C₆H₉N₃O₅S (Cc, #9) was studied in r²SCAN+rVV10, where its valence-band separation E_v1 − E_v2 equals 0.00 eV. K2SrGeO4 (I-4) was studied in r2SCAN, where its valence-band separation E_v1 − E_v2 equals 0.00 eV. Rb₃CdBr₅ (I4/mcm, #140) was studied in r²SCAN+rVV10, where its valence-band separation E_v1 − E_v2 equals 0.04 eV. Within r2SCAN, Er(SeO₃)Cl (Pnma, #62) is found to have a valence-band separation E_v1 − E_v2 of 0.00 eV. jeppeite (K₂Ti₆O₁₃) was studied in r2SCAN, where its valence-band separation E_v1 − E_v2 equals 0.00 eV. CaPdF4 (I4/mcm) was studied in r2SCAN, where its valence-band separation E_v1 − E_v2 equals 0.00 eV. C₂₇H₂₈AsI₂PPd (P1, #1) was studied in r²SCAN+rVV10, where its valence-band separation E_v1 − E_v2 equals 0.15 eV. C₁₇H₄₀N₈O₁₀ (C2, #5) was studied in r²SCAN+rVV10, where its valence-band separation E_v1 − E_v2 equals 0.01 eV. Within r²SCAN+rVV10, C₁₅H₂₆O₃S (P1, #1) is found to have a valence-band separation E_v1 − E_v2 of 0.45 eV. Within r2SCAN, RaMgPH (P3m1, #156) is found to have a valence-band separation E_v1 − E_v2 of 0.07 eV. Tl₃InF₆ (Fm3̄m, #225) was studied in r2SCAN, where its valence-band separation E_v1 − E_v2 equals 2.14 eV. RbH₂PO₃Se (Cm, #8) was studied in r2SCAN, where its valence-band separation E_v1 − E_v2 equals 0.00 eV.